Task: estimate the PET-OMat-S (machine-learned potential) result for Sn2NiAg in P-3m1, No. 164 (remark: without LO-TO splitting).
Answer: top zone-centre optical mode 209 1/cm

Q: What does PET-OMat-S (machine-learned potential) give for SbNbO4 in Cmmm, No. 65 (remark: without LO-TO splitting)?
A: The top zone-centre optical mode is 627 1/cm.

Q: What does revPBE+D3(BJ) give for 1T-SnSe2 (+1.5% [11-20] uniaxial strain) (remark: without LO-TO splitting)?
A: The top zone-centre optical mode is 238 1/cm.

Q: What does PET-OMat-S (machine-learned potential) give for RuSi2 in Fm-3m, No. 225 (remark: without LO-TO splitting)?
A: The top zone-centre optical mode is 290 1/cm.

Q: What does PET-OMAD-S (machine-learned potential) give for Lu3C2I in P-3m1, No. 164 (remark: without LO-TO splitting)?
A: The top zone-centre optical mode is 514 1/cm.

Q: What does PET-OMat-S (machine-learned potential) give for YSc6N7 in R-3m (remark: without LO-TO splitting)?
A: The top zone-centre optical mode is 624 1/cm.

Q: What does PET-OMat-S (machine-learned potential) give for ZrTiWC in P-6m2 (remark: without LO-TO splitting)?
A: The top zone-centre optical mode is 613 1/cm.

Task: estimate the SevenNet-l3i5 (machine-learned potential) result for BiAuCs2Br6 in P4/mmm, No. 123 (remark: without LO-TO splitting).
Answer: top zone-centre optical mode 127 1/cm